{"compound": "Ti4TaV3C4", "space_group": "R3m, no. 160", "system": "neutral carbon vacancy (next to 3 Ti and 3 V), 24-atom cell, from the pure elements", "method": "r²SCAN", "energy of formation [eV]": 2.7}
{"compound": "Ti8GaC4", "space_group": "C2/m, no. 12", "system": "tantalum at the titanium position (site 2 of 2), 1 in 16", "method": "r²SCAN+rVV10", "electronic density of states near the Fermi level (within about 0.4 eV) [states/eV per atom]": 0.531}
{"compound": "Cu2CdGeSe4", "space_group": "Pmn21", "system": "(110) surface, 10.4 Å film", "method": "HISS", "remark": "doubtful: it includes the strain energy of another functional's geometry", "surface energy γ [J m-2]": 0.2}
{"compound": "SrRh2Sn2", "space_group": "P4/nmm, no. 129", "system": "neutral rhodium-on-tin antisite defect (4-fold site), 30-atom cell", "method": "HSE", "electronic density of states near the Fermi level (within about 0.4 eV) [states/eV per atom]": 0.429}